formula, space group, system, functional, remark, result
monoclinic hafnia, -, "Ca dopant on a Hf site next to a F dopant on an O site, charge 0, spin 1/2, on the O site with 3 Hf at a mean 2.08 Å, about C1 symmetry", HSE06 hybrid DFT, this charge is never the stable one, spin population summed over all Ca atoms 0.01 electrons; spin population summed over all F atoms 0.00 electrons; spin population summed over all Hf atoms -0.03 electrons; spin population summed over all O atoms 1.01 electrons
rutile tin dioxide, P4₂/mnm, "Ca dopant on a Sn site, charge 0, spin 1, about C2v symmetry", HSE06 hybrid DFT, -, spin population summed over all Ca atoms -0.01 electrons; spin population summed over all O atoms 2.04 electrons; spin population summed over all Sn atoms -0.03 electrons